r2SCAN+rVV10 run on Mn2PtS6 (C2/m), at a temperature of 600 K finished: median speed (heat carriers along the worst direction) = 1.5 km/s, median lifetime (heat carriers along the worst direction) = 32 ps
r2SCAN+rVV10 run on MgBr2 (P-3m1), at a temperature of 300 K finished: median speed (heat carriers along the worst direction) = 1.4 km/s, median lifetime (heat carriers along the worst direction) = 21 ps
r2SCAN+rVV10 run on AuAl5Te8 (P-42m), at a temperature of 600 K finished: median speed (heat carriers along the worst direction) = 1.0 km/s, median lifetime (heat carriers along the worst direction) = 16 ps
r2SCAN+rVV10 run on CsGdCdTe3 (Cmcm), at a temperature of 300 K finished: median speed (heat carriers along the worst direction) = 0.72 km/s, median lifetime (heat carriers along the worst direction) = 15 ps
DFT-r2SCAN run on CaLuO(BO3) (Pnma), at a temperature of 300 K finished: median speed (heat carriers along the best direction) = 2.5 km/s, median lifetime (heat carriers along the best direction) = 3.1 ps
DFT-r2SCAN run on AgMgRhF6 (P-31c), at a temperature of 600 K finished: median speed (heat carriers along the best direction) = 1.4 km/s, median lifetime (heat carriers along the best direction) = 2.1 ps
DFT-r2SCAN run on LuTiO3Cl (C2/m), at a temperature of 600 K finished: median speed (heat carriers along the best direction) = 2.2 km/s, median lifetime (heat carriers along the best direction) = 2.2 ps
DFT-r2SCAN run on BiPt3O8 (P63mc), at a temperature of 600 K finished: median speed (heat carriers along the best direction) = 2.0 km/s, median lifetime (heat carriers along the best direction) = 15 ps
r2SCAN+rVV10 run on WMo3Te2S6 (P-6m2), at a temperature of 300 K finished: median speed (heat carriers along the worst direction) = 1.5 km/s, median lifetime (heat carriers along the worst direction) = 180 ps
r2SCAN+U run on FeAl2TeO8 (Cmmm), at a temperature of 600 K finished: median speed (heat carriers along the best direction) = 4.0 km/s, median lifetime (heat carriers along the best direction) = 4.1 ps
DFT-r2SCAN run on YbBi2O4Cl (P4/mmm), at a temperature of 300 K finished: median speed (heat carriers along the worst direction) = 1.3 km/s, median lifetime (heat carriers along the worst direction) = 32 ps
r2SCAN+rVV10 run on PtSe2O5 (C2/c), at 300 K finished: median speed (heat carriers along the best direction) = 1.5 km/s, median lifetime (heat carriers along the best direction) = 10 ps
r2SCAN+rVV10 run on Zr2Se3S3 (Pm), at a temperature of 600 K finished: median speed (heat carriers along the worst direction) = 1.4 km/s, median lifetime (heat carriers along the worst direction) = 39 ps
DFT-r2SCAN run on La2CuAlS5 (Cmc21), at 600 K finished: median speed (heat carriers along the worst direction) = 2.2 km/s, median lifetime (heat carriers along the worst direction) = 6.8 ps
r2SCAN+rVV10 run on AuInTe2 (I-42m), at a temperature of 300 K finished: median speed (heat carriers along the best direction) = 1.1 km/s, median lifetime (heat carriers along the best direction) = 15 ps
DFT-r2SCAN run on BaRhIrO6 (P312), at a temperature of 300 K finished: median speed (heat carriers along the best direction) = 1.8 km/s, median lifetime (heat carriers along the best direction) = 5.3 ps
DFT-r2SCAN run on AgPtIrO6 (P-31c), at 300 K finished: median speed (heat carriers along the worst direction) = 1.3 km/s, median lifetime (heat carriers along the worst direction) = 20 ps
r2SCAN+rVV10 run on BaSrCa2Sb2O (I4mm), at a temperature of 300 K finished: median speed (heat carriers along the best direction) = 2.1 km/s, median lifetime (heat carriers along the best direction) = 14 ps
r2SCAN+rVV10 run on SbOSe (C2), at a temperature of 600 K finished: median speed (heat carriers along the worst direction) = 1.0 km/s, median lifetime (heat carriers along the worst direction) = 3.0 ps
r2SCAN+rVV10 run on NaDySe2 (R-3m), at 300 K finished: median speed (heat carriers along the best direction) = 1.4 km/s, median lifetime (heat carriers along the best direction) = 12 ps
r2SCAN+U run on MnPdAsO6 (C2/c), at a temperature of 600 K finished: median speed (heat carriers along the best direction) = 3.2 km/s, median lifetime (heat carriers along the best direction) = 3.8 ps
r2SCAN+U run on MnSiO3 (P21/c), at 300 K finished: median speed (heat carriers along the best direction) = 2.5 km/s, median lifetime (heat carriers along the best direction) = 3.1 ps
DFT-r2SCAN run on CaP2S6 (C2/c), at a temperature of 300 K finished: median speed (heat carriers along the best direction) = 1.7 km/s, median lifetime (heat carriers along the best direction) = 1.6 ps
DFT-r2SCAN run on Nb2C (Pnma), at a temperature of 600 K finished: median speed (heat carriers along the worst direction) = 2.1 km/s, median lifetime (heat carriers along the worst direction) = 25 ps
r2SCAN+rVV10 run on MoO2F2 (Cmcm), at a temperature of 300 K finished: median speed (heat carriers along the worst direction) = 1.3 km/s, median lifetime (heat carriers along the worst direction) = 2.9 ps
r2SCAN+U run on CaNi2O3(O2) (Pmmn), at a temperature of 600 K finished: median speed (heat carriers along the best direction) = 3.3 km/s, median lifetime (heat carriers along the best direction) = 11 ps
r2SCAN+rVV10 run on CrAsS3 (Pnma), at 600 K finished: median speed (heat carriers along the worst direction) = 1.7 km/s, median lifetime (heat carriers along the worst direction) = 13 ps
r2SCAN+rVV10 run on TeSe (P1), at a temperature of 600 K finished: median speed (heat carriers along the worst direction) = 0.93 km/s, median lifetime (heat carriers along the worst direction) = 4.8 ps
r2SCAN+rVV10 run on Hg2WO4 (C2/c), at a temperature of 300 K finished: median speed (heat carriers along the worst direction) = 0.80 km/s, median lifetime (heat carriers along the worst direction) = 15 ps
DFT-r2SCAN run on Ce3AgSiS7 (P63), at a temperature of 300 K finished: median speed (heat carriers along the worst direction) = 1.7 km/s, median lifetime (heat carriers along the worst direction) = 15 ps
r2SCAN+U run on Mn2Pd3O8 (C2/m), at 600 K finished: median speed (heat carriers along the best direction) = 2.7 km/s, median lifetime (heat carriers along the best direction) = 9.6 ps
r2SCAN+rVV10 run on A7 P, at a temperature of 300 K finished: median speed (heat carriers along the worst direction) = 2.3 km/s, median lifetime (heat carriers along the worst direction) = 9.7 ps